CdSiSb2 (P4/mmm); PBE; compression modulus 38 GPa